Simulation summary

- Zn2InTaN4 [Pmn21]: DFT-HSE06 calculated band gap 2.95 eV
- ZnPr2BaS5 [I4/mcm, #140]: DFT-HSE06 (remark: 4f levels left out) calculated band gap 2.10 eV
- Al3Au2Mg2 [C2/m, #12]: DFT-r2SCAN calculated band gap 0.00 eV
- NbPuSr2O6 [C2/m, #12]: DFT-HSE06 calculated band gap 1.69 eV
- CeRhZn [Pnma]: DFT-r2SCAN calculated band gap 0.00 eV
- In2S3 (indium(III) sulfide) [C2/m, #12]: DFT-HSE06 calculated band gap 1.59 eV [observed: In2S3 (β, I41/amd): band gap 2.0 eV (direct)]
- Co3MgLi4O8 [C2/m, #12]: DFT-HSE06 calculated band gap 2.27 eV
- high-temperature Ta3LiO8 [Pmma, #51]: DFT-HSE06 calculated band gap 3.90 eV